{"formula": "monoclinic gallium oxide", "case": "calcium on the gallium site (Ca_Ga), charge +1, spin 1, on the Ga site with 6 O at a mean 2.00 Å, about C1 symmetry, nucleus: O with 2 Ga at 1.88 Å and 1 Ca at 2.24 Å, 3.45 Å from the atom with the most spin", "xc": "HSE06", "isotropic ¹⁷O hyperfine constant A_iso [MHz]": -40.2, "axial component of the ¹⁷O hyperfine tensor, (A∥ − A_iso)/2 [MHz]": -45.3, "oxygen-17 quadrupole coupling constant (QCC) [MHz]": -7.66, "asymmetry parameter η": 0.77, "Voronoi spin population of the atom [electrons]": 0.569, "s contribution to the site's PAW-sphere spin magnetisation [electrons]": 0.014}
{"formula": "tetragonal strontium titanate", "sg": "#140", "case": "manganese on the titanium site (Mn_Ti), charge 0, spin 3/2, about C1 symmetry, nucleus: O with 1 Mn at 1.86 Å, 1 Ti at 2.07 Å and 4 Sr at 2.68 to 2.76 Å, 1.86 Å from the atom with the most spin, mean of 2 alike", "xc": "PBEsol on HSE06 geometries", "remark": "some of the distortion may be the host's own; its structure isn't quite that of the measured centre", "isotropic ¹⁷O hyperfine constant A_iso [MHz]": -0.08, "axial component of the ¹⁷O hyperfine tensor, (A∥ − A_iso)/2 [MHz]": 3.81, "oxygen-17 quadrupole coupling constant (QCC) [MHz]": -4.32, "Voronoi spin population of the atom [electrons]": 0.072}
{"formula": "rutile germanium dioxide", "sg": "#136", "case": "technetium on the germanium site (Tc_Ge), charge +2, spin 1/2, about D2h symmetry, nucleus: O with 3 Ge at 1.88 to 1.93 Å, 3.33 Å from the atom with the most spin, mean of 4 alike", "xc": "r2SCAN on HSE06 geometries", "remark": "in a test radical the isotropic part was over 25% off the all-electron value", "isotropic ¹⁷O hyperfine constant A_iso [MHz]": -0.56, "axial component of the ¹⁷O hyperfine tensor, (A∥ − A_iso)/2 [MHz]": -0.26}
{"formula": "baddeleyite (zirconia)", "case": "carbon-chlorine pair (C_O–Cl_O), charge -2, spin 1/2, on the O site with 4 Zr at a mean 2.21 Å and the O site with 3 Zr at a mean 2.09 Å, about C1 symmetry, nucleus: O with 4 Zr at 2.11 to 2.31 Å, 2.11 Å from the atom with the most spin", "xc": "HSE06", "isotropic ¹⁷O hyperfine constant A_iso [MHz]": 1.72, "axial component of the ¹⁷O hyperfine tensor, (A∥ − A_iso)/2 [MHz]": -6.54, "oxygen-17 quadrupole coupling constant (QCC) [MHz]": -0.38, "asymmetry parameter η": 0.14, "Voronoi spin population of the atom [electrons]": 0.071, "p contribution to the site's PAW-sphere spin magnetisation [electrons]": 0.014}
{"formula": "rutile (titanium dioxide)", "case": "osmium on the titanium site (Os_Ti), charge 0, spin 1, about D2h symmetry, nucleus: O with 3 Ti at 1.95 to 1.97 Å, 4.08 Å from the atom with the most spin, mean of 8 alike", "xc": "r2SCAN on HSE06 geometries", "remark": "in a test radical the isotropic part was over 25% off the all-electron value", "isotropic ¹⁷O hyperfine constant A_iso [MHz]": -0.36, "axial component of the ¹⁷O hyperfine tensor, (A∥ − A_iso)/2 [MHz]": -0.31}
{"formula": "sinoite (disilicon dinitride oxide)", "case": "chromium on the silicon site (Cr_Si), charge 0, spin 1, about C1 symmetry, nucleus: O with 1 Si at 1.63 Å and 1 Cr at 1.73 Å, 1.73 Å from the atom with the most spin", "xc": "r2SCAN on HSE06 geometries", "remark": "in a test radical the isotropic part was over 25% off the all-electron value", "isotropic ¹⁷O hyperfine constant A_iso [MHz]": 1.69, "axial component of the ¹⁷O hyperfine tensor, (A∥ − A_iso)/2 [MHz]": 2.16}
{"formula": "sapphire (alumina)", "case": "silicon-zirconium pair (Si_Al–Zr_Al), charge +1, spin 1/2, about C1 symmetry, nucleus: O with 1 Si at 1.69 Å, 2 Al at 1.90 to 2.17 Å and 1 Zr at 2.09 Å, 2.09 Å from the atom with the most spin", "xc": "DD-PBE0 on HSE06 geometries", "remark": "this charge is never the stable one", "isotropic ¹⁷O hyperfine constant A_iso [MHz]": -15.9, "axial component of the ¹⁷O hyperfine tensor, (A∥ − A_iso)/2 [MHz]": -5.76, "oxygen-17 quadrupole coupling constant (QCC) [MHz]": -3.89, "Voronoi spin population of the atom [electrons]": 0.069}
{"formula": "zircon-type hafnium silicate", "case": "manganese on the hafnium site (Mn_Hf), charge +2, spin 5/2, about Cs symmetry, nucleus: O with 1 Si at 1.66 Å, 1 Mn at 1.85 Å and 1 Hf at 2.21 Å, 1.85 Å from the atom with the most spin", "xc": "PBEsol on HSE06 geometries", "isotropic ¹⁷O hyperfine constant A_iso [MHz]": 0.21, "axial component of the ¹⁷O hyperfine tensor, (A∥ − A_iso)/2 [MHz]": 2.44, "Voronoi spin population of the atom [electrons]": 0.013}
{"formula": "m-hafnium oxide", "case": "barium-vacancy pair (Ba_Hf–V_O), charge -3, spin 1/2, on the O site with 3 Hf at a mean 2.08 Å, about C1 symmetry, nucleus: O with 4 Hf at 2.11 to 2.41 Å, 2.41 Å from the atom with the most spin", "xc": "HSE06", "isotropic ¹⁷O hyperfine constant A_iso [MHz]": -7.36, "axial component of the ¹⁷O hyperfine tensor, (A∥ − A_iso)/2 [MHz]": -1.16, "oxygen-17 quadrupole coupling constant (QCC) [MHz]": -0.74, "asymmetry parameter η": 0.44, "Voronoi spin population of the atom [electrons]": 0.011, "s contribution to the site's PAW-sphere spin magnetisation [electrons]": 0.001}
{"formula": "alpha-quartz SiO2", "sg": "P3221", "case": "Hf on Si's site next to interstitial O, charge +2, spin 1, about C1 symmetry, nucleus: O with 2 Si at 1.57 to 1.64 Å, 3.14 Å from the atom with the most spin", "xc": "HSE06", "isotropic ¹⁷O hyperfine constant A_iso [MHz]": -2.63, "axial component of the ¹⁷O hyperfine tensor, (A∥ − A_iso)/2 [MHz]": -1.04, "oxygen-17 quadrupole coupling constant (QCC) [MHz]": -5.33, "asymmetry parameter η": 0.30, "Voronoi spin population of the atom [electrons]": 0.008, "s contribution to the site's PAW-sphere spin magnetisation [electrons]": 0.001}
{"formula": "HfZrO4 (HZO)", "sg": "#7", "case": "silicon-vacancy pair (Si_Hf–V_O), polar orthorhombic phase, Hf and Zr in alternate (001) planes, charge -1, spin 1/2, on the O site with 2 Hf and 1 Zr at a mean 2.11 Å, about C1 symmetry, nucleus: O with 2 Zr at 2.07 to 2.12 Å and 1 Hf at 2.13 Å, 2.77 Å from the atom with the most spin", "xc": "PBEsol on HSE06 geometries", "isotropic ¹⁷O hyperfine constant A_iso [MHz]": -24.6, "axial component of the ¹⁷O hyperfine tensor, (A∥ − A_iso)/2 [MHz]": -2.90, "Voronoi spin population of the atom [electrons]": 0.031}
{"formula": "hexagonal La2O3", "sg": "P-3m1", "case": "Cr on La's site, charge +1, spin 1, about C3v symmetry, nucleus: O with 1 Cr at 1.77 Å and 3 La at 2.62 to 2.69 Å, 1.77 Å from the atom with the most spin, mean of 3 alike", "xc": "HSE06", "isotropic ¹⁷O hyperfine constant A_iso [MHz]": 1.33, "axial component of the ¹⁷O hyperfine tensor, (A∥ − A_iso)/2 [MHz]": -6.28, "oxygen-17 quadrupole coupling constant (QCC) [MHz]": -2.51, "asymmetry parameter η": 0.76, "Voronoi spin population of the atom [electrons]": 0.013, "s contribution to the site's PAW-sphere spin magnetisation [electrons]": -0.001}
{"formula": "zincite (zinc oxide)", "case": "copper-lithium pair (Cu_Zn–Li_Zn), charge 0, spin 1, about Cs symmetry, nucleus: O with 1 Cu at 1.85 Å, 2 Zn at 1.97 Å and 1 Li at 2.17 Å, 1.85 Å from the atom with the most spin", "xc": "DD-PBE0 on HSE06 geometries", "isotropic ¹⁷O hyperfine constant A_iso [MHz]": -17.3, "axial component of the ¹⁷O hyperfine tensor, (A∥ − A_iso)/2 [MHz]": -21.6, "oxygen-17 quadrupole coupling constant (QCC) [MHz]": -4.93, "Voronoi spin population of the atom [electrons]": 0.313}
{"formula": "rutile tin dioxide", "sg": "#136", "case": "ruthenium on the tin site (Ru_Sn), charge +1, spin 3/2, about D2h symmetry, nucleus: O with 3 Sn at 2.05 to 2.07 Å, 3.62 Å from the atom with the most spin, mean of 4 alike", "xc": "DD-PBE0 on HSE06 geometries", "isotropic ¹⁷O hyperfine constant A_iso [MHz]": -0.15, "axial component of the ¹⁷O hyperfine tensor, (A∥ − A_iso)/2 [MHz]": -0.23, "oxygen-17 quadrupole coupling constant (QCC) [MHz]": 6.73, "Voronoi spin population of the atom [electrons]": 0.001}